Calculated properties

Compound  System  Method  Remark  Result
indium zinc oxide (amorphous, 1 In per 5 Zn)  O atom (neighbours Zn at 1.93 Å (which has 4 O), In at 2.09 Å (5 O), In at 2.13 Å (4 O), Zn at 2.35 Å (5 O); 3.63 Å from the defect) at an O vacancy holding one H (charge 0; as H on metal; the missing O was bonded to 2 In and 1 Zn; nearest metals In at 2.3 Å, Zn at 2.5 Å, Zn at 2.6 Å, In at 2.7 Å and In at 2.8 Å)  r²SCAN  a learned potential made the glass; the structure isn't a minimum in HSE06; this form is never the stable one in HSE06  s-orbital spin population in the atom's PAW sphere 0.005 electrons; p-projected spin density integrated over the atomic PAW sphere 0.050 electrons
amorphous oxide with a metal composition of In:Ga:Zn = 2:1:2  O atom (neighbours Ga at 2.00 Å (which has 5 O), In at 2.15 Å (4 O), In at 2.28 Å (6 O), In at 2.41 Å (6 O); 3.18 Å from the defect) at an O vacancy (charge +1; the missing O was bonded to 2 In and 1 Ga; nearest metals In at 1.7 Å, In at 2.1 Å, Ga at 2.1 Å, Ga at 3.2 Å and Zn at 3.4 Å)  LAK on r2SCAN geometries  a learned potential made the glass; it may ionize in a larger cell; this form is never the stable one in HSE06  s-orbital spin population in the atom's PAW sphere 0.006 electrons; p-projected spin density integrated over the atomic PAW sphere 0.066 electrons
amorphous oxide with a metal composition of In:Ga:Zn = 4:1:1  H atom (neighbours In at 1.86 Å (which has 5 O), In at 1.90 Å (5 O); nearest O at 2.35 and 2.46 Å) at an O vacancy holding one H (charge 0; as H on metal; the missing O was bonded to 3 In and 1 Ga; nearest metals In at 1.8 Å, In at 1.9 Å, In at 2.5 Å, In at 3.3 Å and In at 3.4 Å)  HSE06 on r2SCAN geometries  a learned potential made the glass; it may ionize in a larger cell; this form is never the stable one in HSE06  s-orbital spin population in the atom's PAW sphere 0.004 electrons
amorphous oxide with a metal composition of In:Ga:Zn = 1:2:1  In atom (neighbours O at 2.05, 2.09, 2.17, 2.17 and 2.28 Å; nearest metal In at 2.92 Å; 2.22 Å from the defect) at an O vacancy (charge +1; the missing O was bonded to 3 In; nearest metals In at 2.0 Å, In at 2.2 Å, In at 2.8 Å, Ga at 3.3 Å and Ga at 3.9 Å)  r²SCAN  a learned potential made the glass; this form is never the stable one in HSE06  s-orbital spin population in the atom's PAW sphere 0.035 electrons; p-projected spin density integrated over the atomic PAW sphere 0.039 electrons; l = 2 spin population in the atom's PAW augmentation sphere 0.012 electrons
indium zinc oxide (amorphous, 1 In per 2 Zn)  In atom (neighbours O at 2.08, 2.10, 2.11 and 2.17 Å; H at 1.95 Å; nearest metal Zn at 2.98 Å; 1.95 Å from the defect) at an O vacancy holding two H (charge +1; as two H on metals; the missing O was bonded to 2 In and 2 Zn; nearest metals Zn at 1.9 Å, In at 2.1 Å, In at 2.3 Å, Zn at 3.0 Å and Zn at 3.4 Å)  LAK on r2SCAN geometries  a learned potential made the glass; this form is never the stable one in HSE06  s-orbital spin population in the atom's PAW sphere -0.002 electrons; p-projected spin density integrated over the atomic PAW sphere 0.000 electrons; l = 2 spin population in the atom's PAW augmentation sphere 0.001 electrons
gallium zinc oxide (amorphous, 1 Ga per 5 Zn)  Zn atom (neighbours O at 1.92, 1.96 and 1.98 Å; nearest metal Zn at 2.64 Å; 2.08 Å from the defect) at an O vacancy (charge +1; the missing O was bonded to 4 Zn; nearest metals Zn at 1.7 Å, Zn at 1.9 Å, Zn at 2.1 Å, Zn at 2.5 Å and Zn at 3.4 Å)  r²SCAN  a learned potential made the glass; this form is never the stable one in HSE06  s-orbital spin population in the atom's PAW sphere 0.027 electrons; p-projected spin density integrated over the atomic PAW sphere 0.043 electrons; l = 2 spin population in the atom's PAW augmentation sphere 0.011 electrons
a-InGaZnO₄ (low density, 5.53 g/cc)  O atom (neighbours Ga at 1.81 Å (which has 4 O), Ga at 1.88 Å (4 O), In at 2.18 Å (4 O); 3.3 Å from the defect) at an O vacancy holding one H (charge 0; as H on metal; the missing O was bonded to 2 In and 1 Zn; nearest metals In at 1.9 Å, In at 2.3 Å, Zn at 2.4 Å, In at 3.2 Å and Zn at 3.3 Å)  r²SCAN  a learned potential made the glass; this form is never the stable one in HSE06  s-orbital spin population in the atom's PAW sphere 0.006 electrons; p-projected spin density integrated over the atomic PAW sphere 0.033 electrons
amorphous oxide with a metal composition of In:Ga:Zn = 1:3:2  O atom (neighbours Ga at 1.83 Å (which has 3 O), Zn at 1.95 Å (4 O), In at 2.16 Å (5 O); 3.12 Å from the defect) at an O vacancy (charge +1; the missing O was bonded to 2 Ga and 1 Zn; nearest metals Ga at 1.9 Å, Zn at 2.0 Å, Ga at 2.2 Å, Ga at 3.7 Å and Zn at 3.9 Å)  HSE06 on r2SCAN geometries  a learned potential made the glass; this form is never the stable one in HSE06  s-orbital spin population in the atom's PAW sphere 0.004 electrons; p-projected spin density integrated over the atomic PAW sphere 0.057 electrons
indium gallium oxide (amorphous, 1 In per 5 Ga)  In atom (neighbours O at 2.06, 2.11, 2.14, 2.14, 2.41 and 2.52 Å; nearest metal Ga at 2.92 Å; 3.45 Å from the defect) at interstitial H (charge 0; as H on metal; nearest metals Ga at 2.2 Å, Ga at 2.9 Å, In at 3.1 Å, Ga at 3.3 Å and Ga at 3.3 Å)  LAK on r2SCAN geometries  a learned potential made the glass; the structure isn't a minimum in HSE06; this form is never the stable one in HSE06  s-orbital spin population in the atom's PAW sphere -0.001 electrons; p-projected spin density integrated over the atomic PAW sphere -0.001 electrons; l = 2 spin population in the atom's PAW augmentation sphere 0.000 electrons
amorphous oxide with a metal composition of In:Ga:Zn = 5:1:6  Zn atom (neighbours O at 1.89, 1.96 and 2.06 Å; H at 1.63 Å; nearest metal Zn at 2.79 Å; 1.63 Å from the defect) at interstitial H (charge 0; as H on metal; nearest metals Zn at 1.6 Å, Zn at 1.8 Å, Zn at 2.4 Å, Zn at 3.2 Å and Zn at 3.3 Å)  r²SCAN  a learned potential made the glass; the structure isn't a minimum in HSE06; this form is never the stable one in HSE06  s-orbital spin population in the atom's PAW sphere 0.007 electrons; p-projected spin density integrated over the atomic PAW sphere 0.024 electrons; l = 2 spin population in the atom's PAW augmentation sphere 0.024 electrons
amorphous oxide with a metal composition of In:Ga:Zn = 4:2:3  O atom (neighbours Ga at 1.83 Å (which has 3 O), Zn at 2.17 Å (4 O), In at 2.21 Å (5 O), In at 2.22 Å (6 O); 3.08 Å from the defect) at an O vacancy (charge +1; the missing O was bonded to 1 In, 1 Ga and 2 Zn; nearest metals Ga at 1.7 Å, Zn at 2.1 Å, Zn at 2.2 Å, In at 2.4 Å and Zn at 3.5 Å)  LAK on r2SCAN geometries  a learned potential made the glass; this form is never the stable one in HSE06  s-orbital spin population in the atom's PAW sphere 0.004 electrons; p-projected spin density integrated over the atomic PAW sphere 0.058 electrons
indium gallium oxide (amorphous, 1 In per 1 Ga)  O atom (neighbours In at 2.12 Å (which has 4 O), In at 2.19 Å (5 O), In at 2.27 Å (7 O), In at 2.28 Å (5 O); 2.64 Å from the defect) at an O vacancy (charge +1; the missing O was bonded to 2 In and 1 Ga; nearest metals Ga at 2.0 Å, In at 2.1 Å, In at 2.2 Å, Ga at 3.7 Å and In at 3.7 Å)  HSE06 on r2SCAN geometries  a learned potential made the glass; this form is never the stable one in HSE06  s-orbital spin population in the atom's PAW sphere 0.009 electrons; p-projected spin density integrated over the atomic PAW sphere 0.061 electrons
amorphous oxide with a metal composition of In:Ga:Zn = 3:1:2  O atom (neighbours Zn at 2.12 Å (which has 5 O), In at 2.14 Å (6 O), In at 2.23 Å (4 O), In at 2.25 Å (6 O); 3.32 Å from the defect) at an O vacancy (charge +1; the missing O was bonded to 2 In, 1 Ga and 1 Zn; nearest metals In at 1.7 Å, In at 1.9 Å, Ga at 2.2 Å, Zn at 3.0 Å and Ga at 3.4 Å)  r²SCAN  a learned potential made the glass; it may ionize in a larger cell; this form is never the stable one in HSE06  s-orbital spin population in the atom's PAW sphere 0.005 electrons; p-projected spin density integrated over the atomic PAW sphere 0.044 electrons
amorphous oxide with a metal composition of In:Ga:Zn = 3:2:1  O atom (neighbours Ga at 1.80 Å (which has 3 O), Ga at 1.88 Å (5 O), Zn at 2.05 Å (4 O); 1.83 Å from the defect) at an O vacancy (charge +1; the missing O was bonded to 1 In, 1 Ga and 1 Zn; nearest metals Zn at 2.1 Å, In at 2.4 Å, Ga at 2.4 Å, Ga at 2.6 Å and Zn at 3.2 Å)  r²SCAN  a learned potential made the glass; this form is never the stable one in HSE06  s-orbital spin population in the atom's PAW sphere 0.005 electrons; p-projected spin density integrated over the atomic PAW sphere 0.063 electrons
gallium zinc oxide (amorphous, 2 Ga per 1 Zn)  Ga atom (neighbours O at 1.81, 1.82, 1.85 and 1.91 Å; nearest metal Zn at 3.08 Å; 3.66 Å from the defect) at an O vacancy (charge +1; the missing O was bonded to 1 Ga and 2 Zn; nearest metals Zn at 1.5 Å, Ga at 2.0 Å, Zn at 2.8 Å, Ga at 3.0 Å and Zn at 3.1 Å)  r²SCAN  a learned potential made the glass; this form is never the stable one in HSE06  s-orbital spin population in the atom's PAW sphere 0.002 electrons; p-projected spin density integrated over the atomic PAW sphere 0.002 electrons; l = 2 spin population in the atom's PAW augmentation sphere 0.001 electrons
amorphous oxide with a metal composition of In:Ga:Zn = 1:3:6  In atom (neighbours O at 2.04, 2.09, 2.11, 2.28 and 2.45 Å; nearest metal Ga at 2.90 Å; 3.59 Å from the defect) at an O vacancy (charge +1; the missing O was bonded to 1 In, 1 Ga and 1 Zn; nearest metals Ga at 2.1 Å, In at 2.1 Å, Zn at 2.5 Å, Zn at 3.2 Å and Ga at 3.4 Å)  HSE06 on r2SCAN geometries  a learned potential made the glass; this form is never the stable one in HSE06  s-orbital spin population in the atom's PAW sphere 0.002 electrons; p-projected spin density integrated over the atomic PAW sphere 0.000 electrons; l = 2 spin population in the atom's PAW augmentation sphere 0.000 electrons